DFT results

Formula  Symmetry  Functional  Elastic stiffness constant C13 [GPa]  Elastic stiffness constant C33 [GPa]  Elastic stiffness constant C44 [GPa]  Polycrystalline Poisson's ratio ν (Hill average)  Polycrystalline P-wave velocity [km/s]  Shear sound speed (polycrystalline) [km/s]
CuPt2Mo  P4/mmm, no. 123  DFT-PBEsol  198.8  338.9  144.6  0.293  5.078  2.747